When adsorbed atomic N on (111)-oriented rhodium precovered with 1.9 × 10¹⁴ EtCp ligands/cm² (slab area 1.57 × 10⁻¹⁴ cm² per cell) is calculated with r2SCAN+rVV10//rev-vdW-DF2 (remark: the same calculation in rev-vdW-DF2 missed its lab check on clean surfaces; the slab's lower magnetic state isn't used), the formation energy w.r.t. NH3(g) + H2(g) is 0.42 eV. We ran HISS on interstitial C near the interface of Al2O3 on 4H-SiC(0001) (3.6 Å into the 4H-SiC from interface 2, the C face, (000-1), of 4H-SiC against Al2O3, bonded to 1 C + 3 Si at charge +2, bonded to 1 C + 3 Si at charge -2, Fermi level at the VBM of 4H-SiC, against graphite) (remark: one site in one model; not checked against measurements) and found that its ΔHf (q = +2) is 1.19 eV and its ΔHf (q = -1) is 6.06 eV. When atomic boron adsorbed on ruthenium (0001) with boron preadsorbed at 23.6 atoms/nm² (slab area 1.02 × 10⁻¹⁴ cm² per cell) is calculated with rev-vdW-DF2 (remark: this method missed its lab check on clean surfaces; the surface itself rearranges; the layer has a lower arrangement that the search missed; the search may have missed a lower arrangement of the layer), the formation energy w.r.t. BH3(g) + H2(g) is -0.89 eV and the change in adsorption energy relative to the clean surface (positive = weaker binding) is 0.30 eV. When CCHCC(O)CH2CH2CC* on Ir(100) is calculated with optB88-vdW//rev-vdW-DF2 (remark: the same calculation in rev-vdW-DF2 missed its lab check), the formation energy relative to CH4(g), H2O(g) and H2(g) is 7.61 eV. When SiH3SiH2 adsorbed on Si-terminated NbSi2(10-12) precovered with 5.2 I per nm² (1.53 nm² cell) is calculated with r2SCAN+rVV10//rev-vdW-DF2 (remark: the same calculation in rev-vdW-DF2 missed its lab check on clean surfaces; the layer rearranges into a higher form than its reference, and a lower one may exist), the formation energy w.r.t. SiH4(g) + H2(g) is -0.71 eV. We ran optB88-vdW//rev-vdW-DF2 on tmm adsorbed on Al/Ru-terminated RuAl(110) (tmm: trimethylenemethane) (remark: the same calculation in rev-vdW-DF2 missed its lab check) and found that its formation energy w.r.t. CH4(g) + H2(g) is 2.81 eV. We ran r2SCAN+rVV10//rev-vdW-DF2 on the Al(iPr-amd)(C2H5) fragment adsorbed on Al-terminated NiAl(100) (iPr-amd: N,N'-diisopropylacetamidinate) (remark: the same calculation in rev-vdW-DF2 missed its lab check) and found that its formation energy ΔEf with respect to solid aluminum and gaseous CH4, NH3 and H2 is 5.46 eV. We ran HSE06 hybrid DFT on Si on C's site near the interface of nitrided SiO2 on the polar faces of 4H-SiC (0.7 Å into the 4H-SiC from interface 1, the Si face, (0001), of 4H-SiC against nitrided SiO2, at a site bonded to 4 Si, Fermi level at the VBM of 4H-SiC, against Si and graphite) (remark: one site in one model; includes a wider rearrangement of the stack; its rebonding leaves an atom further out short of a bond; not checked against measurements) and found that its ΔHf (q = +3) is 2.38 eV. We ran r2SCAN meta-GGA on N_O point defect close to the interface of amorphous HfO2 on amorphous In3GaZn2O8 (6.4 Å into the amorphous In3GaZn2O8 from interface 1, at a site bonded to 1 Ga + 2 In + 1 Zn, Fermi level at the VBM of amorphous In3GaZn2O8, against N2 molecules and O2 molecules) (remark: one site in one model; includes a wider rearrangement of the stack; not converged with the cell's size; its depth differs with its charge; not checked against measurements) and found that its ΔHf (q = +5) is 1.97 eV and its ΔHf (q = +4) is 2.24 eV. When SiCl adsorbate on RuSi(110) in the CsCl structure, terminated by both Ru and Si, carrying 6.2 preadsorbed P per nm² (slab area 0.97 × 10⁻¹⁴ cm² per cell) is calculated with RPBE//rev-vdW-DF2 (remark: the same calculation in rev-vdW-DF2 missed its lab check on clean surfaces), the formation energy relative to SiH4(g), HCl(g) and H2(g) is -0.38 eV and the change in adsorption energy relative to the clean surface (positive = weaker binding) is 0.68 eV. When the SiH2F adsorbate on the Co/Si-terminated CoSi2(110) facet is calculated with r2SCAN+rVV10//rev-vdW-DF2 (remark: the same calculation in rev-vdW-DF2 missed its lab check), the formation energy relative to HF(g), SiH4(g) and H2(g) is -2.43 eV. We ran HSE06 hybrid DFT on low-density amorphous InGaZnO4 (mass density 4.75 g/cm³) containing an O_i defect (site hosting a peroxide (O₂²⁻) unit at defect charge 0, one O lying 2.17 and 2.25 Å from two In, the other 2.09 Å from Zn and 2.16 Å from In, electron chemical potential at the CBM, ½O2 reference state) (remark: a learned potential made the glass; not checked against measurements, and a related check on crystals missed; a single hole may be bound too weakly; one site in one model; includes a lasting rearrangement of the glass) and found that its charged-state formation energy (q = -1) is -0.04 eV. When an N vacancy near the interface of SiO2 on Si3N4 (model 2) (6.3 Å into a-Si3N4 from interface 2, 3 Si neighbors, EF = E_VBM(a-Si3N4), N2 molecule reference) is calculated with HISS (remark: one site in one model; its rebonding leaves an atom further out short of a bond; not checked against measurements), the ΔHf (q = +3) is -1.20 eV. We ran RPBE//rev-vdW-DF2 on SiH2CH3 adsorbed on the CH2CHCH2-precovered (1.7 nm⁻²), Ni/Si-terminated NiSi(111) surface (slab area 1.16 × 10⁻¹⁴ cm² per cell) (remark: the same calculation in rev-vdW-DF2 missed its lab check on clean surfaces) and found that its formation energy relative to CH4(g), SiH4(g) and H2(g) is -0.06 eV and its change in adsorption energy relative to the clean surface (positive = weaker binding) is 0.09 eV. When the SiIOCH(CH3)2 adsorbate on the Si/Ti-terminated Ti5Si3(0001) facet is calculated with rev-vdW-DF2 (remark: this method missed its lab check; the program warned about an electronic state), the ΔE_form against gas-phase CH4, H2O, SiH4, HI and H2 is -2.01 eV. We ran RPBE//rev-vdW-DF2 on SiH2CH3 adsorbed on Ni-terminated δ-Ni2Si(100) (axes b < a < c) precovered with 13.4 Si per nm² (1.05 nm² cell) (remark: the same calculation in rev-vdW-DF2 missed its lab check on clean surfaces; the surface itself rearranges) and found that its formation energy relative to CH4(g), SiH4(g) and H2(g) is -0.18 eV and its change in adsorption energy relative to the clean surface (positive = weaker binding) is 0.76 eV.